Computed values

1. rock-salt SnSe in Fm-3m, (110) surface, 6.4 Å film: r2SCAN (remark: doubtful: it includes the strain energy of another functional's geometry) surface energy σ 0.5 J m⁻²
2. (100)-oriented Pb<sub>5</sub>S<sub>4</sub>Se surface in C2/m, 12.3 Å thick: revTPSS (remark: doubtful: it includes the strain energy of another functional's geometry) surface energy σ 0.5 J m⁻²
3. (110)-oriented zircon-type BNbO<sub>4</sub> surface, 4.4 Å thick: PW91 (remark: doubtful: it includes the strain energy of another functional's geometry) surface energy σ 1.3 J m⁻²
4. (010)-oriented LiAuTe<sub>4</sub> surface in P2/c, 4.4 Å thick: PBE (remark: doubtful: it includes the strain energy of another functional's geometry) surface energy σ 0.1 J m⁻²